First-principles data

In3Al2P2As3 (#44), (1 0 0) surface, 8.2 Å thick film by GGA-PBEsol -> CBM depth below vacuum 4.1 eV
CaGa2As2O7 (#155), F substituting for O (2-fold site), 1/21 substitution by GGA-PBEsol -> total spin magnetic moment of the cell 0.999 μB, highest spin moment of any atom 0.052 μB